DFT results

compound & space group & system & method & result & lab value \\
\hline
cesium lead iridium hydride (CsPbIrH$_{6}$) & P3m1 & in the RbPbIrH$_{6}$ lattice & r2SCAN & static relative permittivity 20.8 & - \\
scandium aluminum nitride (ScAl$_{2}$N$_{3}$) & Imm2 & - & DSH & computed minimum direct band gap 4.483 eV & - \\
La4ZnIn & P4/mmm & - & PBEsol & volume per atom 29.5 Å^3/atom & - \\
Cu$_{2}$STe & P$\bar{4}$m2 & - & LDA & K$_{0}$ 89 GPa & - \\
Sc5Ga3N8 & P4mm & on the lattice of Sc5Al3N8 & HSE06 & average nearest-neighbor distance 2.093 Å; average Ga-site bond length (6 nearest neighbors) 2.153 Å & - \\
intermetallic Mg$_{4}$RhAg & P4/mmm & - & LAK & E$_{f}$ -0.26 eV atom⁻¹ & - \\
intermetallic Nb$_{3}$Fe$_{2}$Pd & P4/mmm & - & HSEsol & computed band-gap energy 0.00 eV & - \\
calcium ruthenium nickel germanide (Ca$_{2}$RuNiGe$_{2}$) & P$\bar{4}$m2 & - & r2SCAN & length of lattice vector a 4.109 Å; lattice parameter c 6.956 Å; density ρ 5.447 g cm⁻³; average nearest-neighbor distance 2.653 Å & - \\
Cd3Zn2Se3STe & Cm & +2% uniaxial strain along [010] & GLLB-SC & computed band-gap energy 1.20 eV & - \\
niobium arsenide (NbAs) & P4/nmm & - & PET-MAD-S 1.6 (machine-learned potential) & lowest zone-center optical phonon frequency (negative if imaginary) 99.02 cm⁻¹ & - \\
cubic Hf3N4 & I-43d & -1.5% uniaxial strain along [110] & r2SCAN & static relative permittivity 39.9 & Hf3N4 (amorphous): static permittivity 30 (film, grown by atomic layer deposition) \\
calcium platinum iron nitride (Ca$_{2}$PtFeN) & P4/mmm & - & LDA & magnetic moment per atom 0.30 μ_B/atom & - \\
Cd$_{5}$Hg$_{2}$S$_{6}$Se & Imm2 & ε_[100] = -1%, uniaxial & Stillinger-Weber (force field) & lowest zone-center optical phonon frequency (negative if imaginary) 39.92 cm⁻¹ & - \\
two-layer pseudowollastonite (CaSiO$_{3}$) & C2/c & ε_[001] = +1.2%, uniaxial & PET-MAD-S 1.6+D3(BJ) (machine-learned potential) & strain-induced change in total energy 0.680 meV/atom; axial stress under uniaxial loading (tensile positive) 1.449 GPa & - \\
Mg3HgSe4 & Pm-3m & - & WC & electronic DOS in a window of about ±0.4 eV centered on the Fermi energy 0.116 states/eV per atom & - \\
InAl$_{3}$P$_{2}$Sb$_{2}$ & Cm & - & r2SCAN & lowest zone-center optical phonon frequency (negative if imaginary) 49.18 cm⁻¹ & - \\